First-principles data

(110)-oriented germanium in which every top surface atom carries one F atom, etch step (*Ge)GeF3 + H2O(g) → *GeH + GeF3(OH)(g) (H2O breaking the last Ge-Ge back bond; once the site has reacted with 2 F2), supercell cross-section 1.36 nm² / RPBE//r2SCAN+rVV10 (remark: not checked against measurements) / E_ads of the reactant (negative if bound) 0.05 eV
low-cristobalite SiO2(101) carrying 4.9 single (Q³) SiOH groups per 100 Å², reaction O-Sn(NMe2)(OH)2* + H2O → O-Sn(OH)3* + HNMe2 (co-reactant's ligand exchange; following O-H* + Sn(NMe2)4 → O-Sn(NMe2)3* + HNMe2 and then O-Sn(NMe2)3* + H2O → O-Sn(NMe2)2(OH)* + HNMe2 and then O-Sn(NMe2)2(OH)* + H2O → O-Sn(NMe2)(OH)2* + HNMe2; the grafted Sn is bonded to one O of the surface), slab area 1.63 nm² per cell / HSE06-D3(BJ)//r2SCAN+rVV10 with a ωB97M-V cluster correction (remark: not checked against measurements) / E_ads before reaction (negative = bound) -0.67 eV / ΔE_rxn (separated reactants → separated products) -0.04 eV / ΔE (separated reactants → adsorbed products, before desorption) -1.32 eV / energy cost of releasing the product molecule from the surface into the gas phase 1.29 eV
Si(100)-2×1 fully terminated by H–Si–Si–H dimers, reaction Si-H* + SiH2(NEt2)2 → Si-NEt2* + SiH3(NEt2) (ligand's swap with surface hydrogen), slab area 1.18 nm² per cell / rev-vdW-DF2//r2SCAN+rVV10 (remark: not checked against measurements) / E_ads before reaction (negative = bound) -0.68 eV / ΔE_rxn (separated reactants → separated products) 0.04 eV / ΔE (separated reactants → adsorbed products, before desorption) -0.46 eV / energy cost of releasing the product molecule from the surface into the gas phase 0.51 eV
hydroxylated alpha-Al2O3 (0001) surface with 15.3 bridging OH groups per square nanometre, reaction O-AlMe(OiPr)* + H2O2 → O-Al(OMe)(OiPr)* + H2O (oxidant's insertion; following O-H* + AlMe2(OiPr) → O-AlMe(OiPr)* + CH4; the grafted Al is bonded to one O and one OH of the surface), periodic surface cell, 1.37 nm² / HSE06-D3(BJ)//r2SCAN+rVV10 (remark: not checked against measurements) / reactant adsorption energy (negative if bound) -0.94 eV / ΔE_rxn from the separated reactants to the separated products -3.95 eV / reaction energy ΔE, separated reactants → adsorbed products (before desorption) -4.63 eV / E_des (product) 0.68 eV